DFT results

MoRu$_8$(411) surface (I4/mmm, No. 139) by r2SCAN meta-GGA => E$_{vac}$ − E$_F$ 4.55 eV
Zr$_3$O(01$\bar{1}$2) surface (R$\bar{3}$c, No. 167) by r2SCAN meta-GGA => E$_{vac}$ − E$_F$ 3.55 eV
YSc$_4$O(110) surface (Cmcm, No. 63) by r2SCAN meta-GGA => E$_{vac}$ − E$_F$ 2.90 eV
Sc$_2$ZrCo$_9$(01$\bar{1}$5) surface (R$\bar{3}$m, No. 166) by r2SCAN meta-GGA => E$_{vac}$ − E$_F$ 3.92 eV
Mg$_6$Au(110) surface (Cmcm, No. 63) by r2SCAN meta-GGA => E$_{vac}$ − E$_F$ 3.63 eV
τ-manganese aluminum(101) surface by r2SCAN meta-GGA => E$_{vac}$ − E$_F$ 4.66 eV
Ba5Ag2Bi (I4/mcm), (102) surface by r2SCAN meta-GGA => E$_{vac}$ − E$_F$ 2.43 eV
Hf$_2$IrGe(012) surface (P2$_1$/m, No. 11) by r2SCAN meta-GGA => E$_{vac}$ − E$_F$ 4.26 eV
SrRh$_2$Al$_{10}$(010) surface (Cmcm, No. 63) by r2SCAN meta-GGA => E$_{vac}$ − E$_F$ 4.30 eV
zirconium monogermanide(001) surface (Pnma, No. 62) by r2SCAN meta-GGA => E$_{vac}$ − E$_F$ 3.77 eV
MgSn(201) surface (P4/mmm, No. 123) by r2SCAN meta-GGA => E$_{vac}$ − E$_F$ 3.74 eV
Co$_7$Al$_3$(310) surface (C2/m, No. 12) by r2SCAN meta-GGA => E$_{vac}$ − E$_F$ 4.70 eV
Hf$_2$CuSi$_2$(210) surface (P4/mbm, No. 127) by r2SCAN meta-GGA => E$_{vac}$ − E$_F$ 4.32 eV
Cs4O (I41/amd), (001) surface by r2SCAN+rVV10 => E$_{vac}$ − E$_F$ 1.76 eV
LiSc4Ge4 (Pnma), (021) surface by r2SCAN meta-GGA => E$_{vac}$ − E$_F$ 3.71 eV
Zr$_2$InC MAX phase(10$\bar{1}$0) surface by r2SCAN meta-GGA => E$_{vac}$ − E$_F$ 3.71 eV
LaPd$_5$(11$\bar{2}$1) surface (P6/mmm, No. 191) by DFT (PBEsol) => E$_{vac}$ − E$_F$ 4.44 eV
Cr$_4$AlB$_6$(081) surface (Cmmm, No. 65) by r2SCAN meta-GGA => E$_{vac}$ − E$_F$ 4.90 eV
HfTiB$_4$(10$\bar{1}$2) surface (P6/mmm, No. 191) by r2SCAN meta-GGA => E$_{vac}$ − E$_F$ 4.36 eV
MnBe3 (P4/mmm), (221) surface by r2SCAN meta-GGA => E$_{vac}$ − E$_F$ 4.54 eV
Y$_3$Au$_4$Ga$_7$(011) surface (Immm, No. 71) by r2SCAN meta-GGA => E$_{vac}$ − E$_F$ 3.91 eV
ScZr$_4$N(20$\bar{1}$) surface (C2/c, No. 15) by r2SCAN meta-GGA => E$_{vac}$ − E$_F$ 4.14 eV
Ba$_2$Ru$_3$O$_{10}$(110) surface (C2/m, No. 12) by r2SCAN meta-GGA => E$_{vac}$ − E$_F$ 5.78 eV
Sc$_2$Fe$_3$Al(21$\bar{3}$0) surface (P6$_3$/mmc, No. 194) by r2SCAN meta-GGA => E$_{vac}$ − E$_F$ 3.65 eV
Y$_5$Au$_2$(100) surface (C2/c, No. 15) by r2SCAN meta-GGA => E$_{vac}$ − E$_F$ 2.89 eV
Fe$_5$Pd$_7$(20$\bar{1}$) surface (C2/m, No. 12) by r2SCAN meta-GGA => E$_{vac}$ − E$_F$ 4.62 eV
triclinic Mn$_4$Al$_{11}$(001) surface by r2SCAN meta-GGA => E$_{vac}$ − E$_F$ 4.33 eV
ThMn$_2$Co$_3$(30$\bar{3}$1) surface (P6/mmm, No. 191) by r2SCAN meta-GGA => E$_{vac}$ − E$_F$ 3.53 eV
BaInSb(101) surface (Pnma, No. 62) by r2SCAN+rVV10 => E$_{vac}$ − E$_F$ 2.91 eV
Y4Ga2O (P21/m), (010) surface by DFT (PBEsol) => E$_{vac}$ − E$_F$ 2.54 eV
PdCu4 (Cmmm), (131) surface by r2SCAN meta-GGA => E$_{vac}$ − E$_F$ 4.65 eV
Y$_3$Pd$_2$(10$\bar{1}$1) surface (R$\bar{3}$, No. 148) by DFT-LDA => E$_{vac}$ − E$_F$ 3.46 eV